V_O near the interface of m-HfO2 (001) over amorphous SiO2, 0.6 Å into the amorphous SiO2 from interface 1, total charge 0, reaction: the O vacancy + H2 → 2 H on its cations / r2SCAN+rVV10 (remark: one path at one site in one model; a lower spin state wasn't relaxed; not checked against measurements) / transition-state energy, ETS, with the bare neutral site and H2 in the gas phase as the energy zero: 1.94 eV
O vacancy near the interface of nitrided SiO2 on Si(001), 0.2 Å into the amorphous SiO2 from interface 1, total charge 0, reaction: Si-Si + H2 → Si-H + H-Si / HISS (remark: one path at one site in one model; an end point may not be fully relaxed; more than one step, with one saddle converged; not checked against measurements) / transition-state energy, ETS, with the bare neutral site and H2 in the gas phase as the energy zero: 2.30 eV